monoclinic Ga<sub>2</sub>O<sub>3</sub> [C2/m], (100) cleavage with H occupying interstitial sites on the fracture plane, monoclinic β-gallia structure, b < c < a, β 104°, 5.64 H nm⁻² (1 H per primitive cell of the surface), neutral, cleavage plane in a 1.83 Å gap between layers, both cleaved faces ending in O by PBEsol on rescaled r2SCAN geometries (remark: not checked against measurements) → change in relaxed cleavage energy per hydrogen atom (energy of segregation from the crystal to the cleaved surface, negative means embrittlement) -0.47 eV, relaxed (W<sub>sep</sub> − W<sub>sep</sub>,pure)/W<sub>sep</sub>,pure -34.5 %, ideal work of separation to form two relaxed surfaces 0.801 J m-2